Calculated properties

FrIrTeO$_6$ (Imma)
functional: DFT-r2SCAN
hole effective mass along a: 1.4 m0
effective hole mass parallel to b: 2.5 m0
hole effective mass along the c axis: 5.6 m0

LaCoAsN (P4/nmm)
functional: DFT-r2SCAN
density of states at the Fermi level: 0.38 per eV per atom